We ran rev-vdW-DF2 on the reaction Mo(CH2CHCH2)Cp(CO)2* → Mo(CH2CHCH2)(CO)2* + (Cp)* on Mo(110) precovered with 4.6 H per nm² (1.75 nm² cell) (remark: this method missed its lab check on clean surfaces' barriers; DFT didn't follow the whole path; the clean surface's value is doubtful) and found that its change in transition-state energy from the clean surface, with both energies relative to the gas is 0.54 eV.
When the reaction Ir(acac)3* → Ir(CH3C(O)CC(CH3)O)(acac)2* + H* on Ir(111) precovered with 23.6 B per nm² (1.61 nm² cell, acac: acetylacetonate) is calculated with rev-vdW-DF2 (remark: this method missed its lab check on clean surfaces' barriers; the search may have missed a lower arrangement of the layer; the clean surface's cell may differ in width), the change in transition-state energy from the clean surface, with both energies relative to the gas is 1.55 eV.
We ran RPBE//rev-vdW-DF2 on the reaction Ru(acac)3* → Ru(acac)2* + acac* on Ru(0001) precovered with 0.6 acac per nm² (1.59 nm² cell, acac: acetylacetonate) (remark: the barrier may be too high, as the path starts above the reactants' lowest state; DFT didn't follow the whole path; the clean surface's value is doubtful) and found that its change in transition-state energy from the clean surface, with both energies relative to the gas is 0.39 eV.
When the reaction RhCl(CO)2* + B* → Rh(CO)2* + BCl* on Rh(111) precovered with 23.8 B per nm² (1.01 nm² cell) is calculated with RPBE//rev-vdW-DF2 (remark: the layer has a lower arrangement that the search missed; the barrier may be too high, as the path starts above the reactants' lowest state; the surface itself rearranges; the layer rearranges into a lower form than its reference), the change in transition-state energy from the clean surface, with both energies relative to the gas is 0.56 eV.